Computed values

* CaMg3Cr8F48 in P-1, no. 2: r2SCAN+U+rVV10 (remark: the magnetic order is undecided) magnetic moment 0.13 μB/atom
* Sr7Mg16NiO24 in P1, no. 1: PBE0 computed E_g 4.22 eV
* PtAl7W12O48 in P1: DFT (r2SCAN) heat of formation -2.47 eV per atom
* dititanium nitride(012) in Cmcm, no. 63: DFT (PBEsol) surface energy γ 2.18 J/m^2
* LaNi2Si(150) in Cmcm, no. 63, ISPIN = 1: DFT (r2SCAN) surface energy γ 1.23 J/m^2
* CaAl2Se2S2 in Fddd: r2SCAN+U, at the ground state's structure estimated depth of the Ce³⁺ 5d level below the conduction band edge 1.39 eV
* AgHC2O2 in P21/c: r2SCAN+rVV10 bulk modulus B 50 GPa
* orthorhombic ZnSiN2 in Pna21, (120) surface: r2SCAN+rVV10 surface energy γ 2.46 J/m^2
* YMgSn2 in I-42m, no. 121: DFT (r2SCAN) bulk modulus B 63 GPa
* AgCuAl2S4 in I-4, no. 82: hybrid DFT (HSE06) average volume per atom 20.0 Å³ per atom
* Nd10In3Te3 in P-62m, no. 189: r2SCAN+rVV10 shear modulus 32 GPa, modulus of elasticity in tension 81 GPa
* CaTeO4 in Pbcn: r2SCAN+rVV10 bulk modulus B 98 GPa